When the reactant complex (RC) of the protolysis W(NH₂)Cl₄(g) + NH₃(g) → W(NH₂)₂Cl₃(g) + HCl(g) (2S+1 = 2) is calculated with ωB97X-D3(BJ), the ΔS with respect to the free reactants at 298 K and 1 bar is -145.3 J/(mol K), the Hirshfeld fragment charge (first reactant) is -0.25 e and the excess of spin-up over spin-down electrons on the first reactant's atoms is 0.98.

When the reactant complex (RC) for ScCl₃ + CH₃C(O)OH → Sc(CH₃C(O)O)Cl₂ + HCl (protolysis, gas phase) (in the singlet electronic state) is calculated with ωB97X-D3(BJ), the ΔS with respect to the free reactants at 298 K and 1 bar is -161.0 J/(mol K) and the Hirshfeld fragment charge (first reactant) is -0.25 e.

When an intermediate in the gas-phase ligand-exchange reaction WCl₆ + Al(N(CH₃)₂)3 → W(N(CH₃)₂)Cl₅ + Al(N(CH₃)₂)2Cl (spin multiplicity 1, containing both the breaking and the forming bonds) is calculated with ωB97X-D3(BJ), the ΔS with respect to the free reactants at 298 K and 1 bar is -204.9 J/(mol K) and the Hirshfeld fragment charge (first reactant) is 0.05 e.

We ran ωB97X-D3(BJ) on the reactant complex of the gas-phase protolysis ScCp2Cl + HCOOH → Sc(HCOO)CpCl + CpH (in the singlet electronic state) and found that its ΔS with respect to the free reactants at 298 K and 1 bar is -181.2 J/(mol K), its Cl–H distance for the extra bond between the two reactants is 1.94 Å, its Mayer bond order for the additional inter-reactant Cl-H bond is 0.21 and its Hirshfeld fragment charge (first reactant) is -0.11 e.

We ran ωB97X-D3(BJ) on the reactant complex of the gas-phase abstraction ScCp2Cl + GeH3 → ScCp2 + GeH3Cl (2S+1 = 2) and found that its ΔS with respect to the free reactants at 298 K and 1 bar is -161.0 J/(mol K), its Sc–Ge distance for the extra bond between the two reactants is 2.88 Å, its Mayer bond order for the additional inter-reactant Sc-Ge bond is 0.45, its Hirshfeld fragment charge (first reactant) is -0.05 e and its excess of spin-up over spin-down electrons on the first reactant's atoms is 0.40.

We ran ωB97X-D3(BJ) on the reactant complex of the gas-phase insertion RhH(CO)4 + GeH2 → Rh(GeH3)(CO)4 (singlet) and found that its ΔS with respect to the free reactants at 298 K and 1 bar is -143.1 J/(mol K) and its Hirshfeld fragment charge (first reactant) is 0.30 e.

We ran ωB97X-D3(BJ) on the post-reaction complex of the ligand exchange NbHF₄ + AlH₃ → NbH₂F₃ + AlH₂F in the gas phase (in the singlet electronic state) and found that its ΔS with respect to the free reactants at 298 K and 1 bar is -139.6 J/(mol K), its Nb–Al distance for the extra bond between the two reactants is 2.90 Å, its Mayer bond order for the additional inter-reactant Nb-Al bond is 0.28, its Nb–H distance for the extra bond between the two reactants is 1.87 Å, its Mayer bond order for the additional inter-reactant Nb-H bond is 0.54 and its F–Al distance for the extra bond between the two reactants is 1.77 Å.

We ran ωB97X-D3(BJ) on the reactant complex of the gas-phase protolysis Pt(CH3)(cod)Cl + HCl → Pt(cod)Cl2 + CH4 (singlet; cod: 1,5-cyclooctadiene) and found that its ΔS with respect to the free reactants at 298 K and 1 bar is -129.6 J/(mol K) and its Hirshfeld fragment charge (first reactant) is 0.07 e.

We ran ωB97X-D3(BJ) on the product complex of the gas-phase protolysis Ni(CH2CHCH2)2 + PH3 → Ni(CH2CHCH2)(PH2) + CH3CHCH2 (singlet) and found that its ΔS with respect to the free reactants at 298 K and 1 bar is -138.7 J/(mol K), its length of the shorter additional bond between the reactants (C-P) is 2.82 Å, its bond order (Mayer) of the shorter extra carbon–phosphorus bond joining the two reactants is 0.20, its C–P bond length for the longer additional bond between the two reactants is 2.83 Å, its C-P Mayer bond index for the longer of the additional bonds between the reactant fragments is 0.13 and its Hirshfeld fragment charge (first reactant) is 0.13 e.

We ran ωB97X-D3(BJ) on an intermediate complex in the gas-phase protolytic reaction between SiCl(NH₂)₃ and NH₃ forming Si(NH₂)₄ and HCl (singlet PES, new Si–N bond alongside the initial H–N bond, without any other reacting bonds) and found that its ΔS with respect to the free reactants at 298 K and 1 bar is -155.9 J/(mol K) and its Hirshfeld fragment charge (first reactant) is -0.28 e.

When the reactant complex of the gas-phase abstraction Ir(acac)3 + H → Ir(CH3C(O)CHC(CH2)O)(acac)2 + H2 (doublet; acac: acetylacetonate) is calculated with ωB97X-D3(BJ), the ΔS with respect to the free reactants at 298 K and 1 bar is -61.2 J/(mol K), the Hirshfeld fragment charge (first reactant) is 0.00 e and the excess of spin-up over spin-down electrons on the first reactant's atoms is 0.04.

We ran ωB97X-D3(BJ) on the reactant complex of the gas-phase reaction Ru(cyclo[CHCHCHCHN])(EtCp) + Si(O)(OSiH3)3 → Ru(cyclo[C(CHCH3)CHCHCHCH])(cyclo[CHCHCHCHN]) + Si(OH)(OSiH3)3 (doublet; second reactant: a molecular model of a non-bridging oxygen, which is an Si-O radical; surface modeled: silica) and found that its ΔS with respect to the free reactants at 298 K and 1 bar is -226.3 J/(mol K), its Ru–O distance for the extra bond between the two reactants is 2.07 Å, its Mayer bond order for the additional inter-reactant Ru-O bond is 0.49, its Hirshfeld fragment charge (first reactant) is 0.56 e and its excess of spin-up over spin-down electrons on the first reactant's atoms is 0.89.